Simulation summary

At the optB88-vdW//rev-vdW-DF2 level, the reaction Ru(dmpd)* + O* → Ru(CH3C(CH)CHC(CH2)CH3)* + OH* on Ru(10-15) (dmpd: 2,4-dimethylpentadienyl) (remark: this method puts whole depositions too far uphill) shows a reaction energy (each species adsorbed separately) of 0.02 eV.
According to r²SCAN+rVV10, the reaction Hf(NMe2)4 → HfC8H24N4(H)* (in which the surface's O-H bond parts, with what it took from the surface in brackets; Hf(NMe2)4 = tetrakis(dimethylamido)hafnium) at a full inhibitor layer of trichloro(propyl)silane (bound by Si(nPr)Cl3 + H* → SiC3H7Cl2* + HCl; 2.5 per nm²), less one molecule per cell, on non-crystalline HfO2 with 6.7 surface OH groups per square nanometer (1.19 nm² cell) (remark: not checked against measurements; a product has no bond to the surface, and might desorb; one patch of a glass that a learned potential made) has a reaction energy (from the separated reactants to the adsorbed products) of -1.04 eV.
According to RPBE//rev-vdW-DF2, cleavage of fluorine from surface-bound SiFI, with SiI and F both staying adsorbed, on tetragonal MoSi2(112) terminated by silicon (remark: not checked against measurements; the surface itself rearranges) has a reaction energy (each species adsorbed separately) of -0.39 eV.
According to RPBE//rev-vdW-DF2, the reaction CH2CHCHCCHCH* → CHCHCCHCH* + CH2* on Cu(111) (remark: not checked against measurements) has a reaction energy (each species adsorbed separately) of 1.44 eV.
At the optB88-vdW//rev-vdW-DF2 level, the reaction WHCp2* → WH(Cp)* + (Cp)* on W(110) (remark: this method puts whole depositions too far uphill) shows a reaction energy (each species adsorbed separately) of -0.32 eV.
At the RPBE//rev-vdW-DF2 level, the reaction SiH3Br* → SiH2Br* + H* on Mo(111) (remark: not checked against measurements) shows a reaction energy (each species adsorbed separately) of -0.73 eV.
At the RPBE//rev-vdW-DF2 level, PH* → H* + P* on Al/Co-terminated CoAl(110) (remark: not checked against measurements) shows a reaction energy (each species adsorbed separately) of -0.67 eV.
According to optB88-vdW//rev-vdW-DF2, the elementary step *Al(CH3)2 + *RhCl(CO)2 → *Al(CH3)2Cl + *Rh(CO)2 on the Rh(111) surface (remark: this method puts whole depositions too far uphill) has a reaction energy (each species adsorbed separately) of 0.09 eV.
According to RPBE//rev-vdW-DF2, cleavage of oxygen from surface-bound CO2, with CO and O both staying adsorbed, on tetragonal WSi2(112) terminated by silicon (remark: not checked against measurements; the surface itself rearranges) has a reaction energy (each species adsorbed separately) of 0.00 eV.
At the rev-vdW-DF2 level, adsorbed H2O + adsorbed Cl → adsorbed HCl + adsorbed OH on Al-terminated RuAl(100) (remark: not checked against measurements) shows a reaction energy (each species adsorbed separately) of 0.86 eV.
At the r²SCAN+rVV10 level, the reaction MoOCl4 → MoOCl4* (with its Mo=O added across a bond of the surface's Si, which opens) on dried amorphous SiO2, with strained, exposed Si and 1.4 free OH per nm² (1.45 nm² cell) (remark: not checked against measurements; one patch of a glass that a learned potential made; the slab has a lower form) shows a reaction energy (from the separated reactants to the adsorbed products) of -1.56 eV.
At the RPBE//rev-vdW-DF2 level, the decomposition of adsorbed Ti(cyclo[CCHCHCHCHCH]) to an adsorbed titanium atom and adsorbed cyclo[CCHCHCHCHCH] on the TiN(100) surface terminated by both nitrogen and titanium (remark: this method puts whole depositions too far uphill) shows a reaction energy (each species adsorbed separately) of 1.50 eV.
According to HSE06-D3(BJ)//r²SCAN+rVV10, the reaction [C2H3O2]* + Ru(tmm)(CO)3 → [C2H3O2]Ru(tmm)(CO)2* + CO (Ru(tmm)(CO)3 = tricarbonyl(trimethylenemethane)ruthenium) at a full inhibitor layer of acetic acid (bound by AcOH + NH2* → C2H3O2* + NH3; 4.3 per nm²) on amorphous Si3N4 film surface with NH2 and NH site densities of 4.3 and 4.3 nm⁻², respectively (1.16 nm² cell) (remark: not checked against measurements; its edge-sharing tetrahedra may be unusually reactive; one patch of a glass that a learned potential made; the slab has a lower form) has a reaction energy (from the separated reactants to the adsorbed products) of 0.82 eV and a reaction energy (from the separated reactants to the separated products) of 0.95 eV.
At the rev-vdW-DF2 level, the reaction Mo(NH2)(HF)F5* → Mo(NH2)F5* + HF* on Mo/N-terminated β-Mo2N(001) (remark: this method puts whole depositions too far uphill) shows a reaction energy (each species adsorbed separately) of -0.21 eV.
At the HSE06-D3(BJ)//r²SCAN+rVV10 level, the reaction MoCl5 → MoCl4* + Cl* at a full inhibitor layer of aniline (bound by aniline + OH* → C6H6N* + H2O; 3.9 per nm²), less one molecule per cell, on non-crystalline Ta2O5 with 4.7 surface OH groups per square nanometer (1.27 nm² cell) (remark: not checked against measurements; a product has no bond to the surface, and might desorb; one patch of a glass that a learned potential made; the slab has a lower form) shows a reaction energy (from the separated reactants to the adsorbed products) of -1.04 eV.
At the rev-vdW-DF2//r²SCAN+rVV10 level, the reaction [C4H9S]* + HfCl4 → Cl* + [C4H9S]HfCl3 at a full inhibitor layer of butanethiol (bound by BuSH + OH* → C4H9S* + H2O; 2.7 per nm²) on non-crystalline TiO2 with 4.1 surface OH groups per square nanometer (1.46 nm² cell) (remark: not checked against measurements; one patch of a glass that a learned potential made) shows a reaction energy (from the separated reactants to the separated products) of 0.48 eV.
At the optB88-vdW//rev-vdW-DF2 level, the bond-breaking step CO2* → CO* + oxygen adatom on iridium (111) with a preadsorbed CH density of 3.9 nm⁻² (1.03 nm² cell) (remark: not checked against measurements) shows a reaction energy (each species adsorbed separately) of -0.27 eV.
According to optB88-vdW//rev-vdW-DF2, the elementary step Al(C2H5)F2* + * → AlF2* + C2H5* on Al-terminated Al3Ta(110) (remark: this method puts whole depositions too far uphill) has a reaction energy (each species adsorbed separately) of 0.82 eV.
According to r²SCAN+rVV10//rev-vdW-DF2, the fragmentation of surface-bound CCN into surface-bound CN and a carbon adatom on the silicon-terminated (011) face of MnP-type RhSi (axes chosen so that b < a < c) (remark: not checked against measurements) has a reaction energy (each species adsorbed separately) of 0.61 eV.
At the ωB97M-V//r²SCAN+rVV10 level, the ligand transfer F* + GaCl3 → Cl* + GaFCl2, which hands Cl to a top Al atom (originally bonded to 5 F) on α-AlF3(01-12), five-coordinated site (1.92 nm² cell) (remark: not checked against measurements; the ligand ends on another atom) shows a reaction energy (from the separated reactants to the separated products) of 0.68 eV.
At the rev-vdW-DF2//r²SCAN+rVV10 level, the reaction [C5H7O2]* + Mo(PhEt)2 → [C5H7O2]Mo(PhEt)* + PhEt (Mo(PhEt)2 = bis(ethylbenzene)molybdenum) at a full inhibitor layer of acetylacetone (enol) (bound by Hacac + OH* → C5H7O2* + H2O; 3.6 per nm²), less one molecule per cell, on amorphous Al2O3 with 7.2 OH per nm² (1.11 nm² cell) (remark: not checked against measurements; one patch of a glass that a learned potential made; the slab has a lower form) shows a reaction energy (from the separated reactants to the adsorbed products) of 0.64 eV and a reaction energy (from the separated reactants to the separated products) of 1.17 eV.
According to rev-vdW-DF2//r²SCAN+rVV10, the reaction SiH2CH3* → SiH(CH3)* + H* (decomposition of an adsorbed fragment; the group's H moves to a surface Ge atom that is three or more bonds from its site, and its Si atom bonds to a surface Ge atom that is two bonds from its site) at the two atoms of one dimer (Ge-SiH2CH3 and Ge-H) on otherwise clean Si(001)-(2×1) with a Ge top layer (2.36 nm² cell) (remark: not checked against measurements) has a reaction energy (to the product, at the best site found) of -0.10 eV.
According to RPBE//r²SCAN+rVV10, the reaction Te (adatom) + Si (top layer) → Te (top layer) + Si (adatom) (an adatom's exchange into the top layer) on clean Si(001)-2×1 with −1.5% in-plane biaxial strain (2.29 nm² cell) (remark: not checked against measurements) has a reaction energy of 0.74 eV.
At the rev-vdW-DF2//r²SCAN+rVV10 level, the reaction Mg (adatom) + In (top layer) → Mg (top layer) + In (adatom) (an adatom's exchange into the top layer) on clean InAs (110) facet (1.57 nm² cell) (remark: not checked against measurements) shows a reaction energy of -0.66 eV.
At the rev-vdW-DF2 level, the reaction TiI* → Ti* + I* on Si-terminated C54-TiSi2(111) precovered with 8.8 Si per nm² (1.36 nm² cell) (remark: this method puts whole depositions too far uphill) shows a reaction energy (each species adsorbed separately) of 0.74 eV.
According to RPBE//rev-vdW-DF2, cleavage of hydrogen from surface-bound SiH2I2, with SiHI2 and H both staying adsorbed, on NiSi2(111) terminated by silicon (remark: not checked against measurements) has a reaction energy (each species adsorbed separately) of -0.78 eV.
At the optB88-vdW//rev-vdW-DF2 level, the reaction CH3N(CH3)CH2CN(CH3)CH3* → CH3N(CH2)CH2CN(CH3)CH3* + H* on Co(0001) (remark: not checked against measurements) shows a reaction energy (each species adsorbed separately) of 0.06 eV.
According to r²SCAN+rVV10, the reaction Cl* + H* → HCl(g) (recombinative desorption) at neighbouring atoms of two dimers in one row (Si-Cl and Si-H) on otherwise clean Si(001)-2×1 having one As atom as dimer partner of the first atom (2.36 nm² cell) (remark: not checked against measurements) has a reaction energy (to the separated products) of 3.01 eV, a reaction energy (to the adsorbed products, before desorption) of 3.04 eV and a desorption energy of the gaseous product of -0.03 eV.
According to r²SCAN+rVV10//rev-vdW-DF2, the reaction AlH(CH3)2Cl* + ScCl2* → AlH(CH3)Cl* + Sc(CH3)Cl2* on Al/Sc-terminated Al3Sc(111) (remark: this method puts whole depositions too far uphill) has a reaction energy (each species adsorbed separately) of -0.08 eV.
According to rev-vdW-DF2, the reaction CH2* → CH* + H* on Si-terminated ZrSi2(021) (axes c < a < b) (remark: not checked against measurements) has a reaction energy (each species adsorbed separately) of -0.38 eV.
According to RPBE//rev-vdW-DF2, the reaction CH3CH(CH2)NCHCNC(CH2)CH3* → CH3CH(CH2)NCHCNC(CH2)CH2* + H* on Ni-terminated δ-Ni2Si(100) (axes b < a < c) (remark: not checked against measurements) has a reaction energy (each species adsorbed separately) of 0.39 eV.